Computed values

PBE predicts that V2Nb2Ta2ZrHfC8 [R3m, No. 160] (remark: doubtful: it includes the strain energy of another functional's geometry) has an alloy formation enthalpy from the R3m parent compounds ZrTaNbVC4 and HfTaNbVC4 of 0.104 meV per atom.